According to r²SCAN+SOC, Ti3InN (010) (C2/m) (8.3 Å thin film) has a N(E) within ~0.2 eV of E_F of 0.881 states/eV per atom.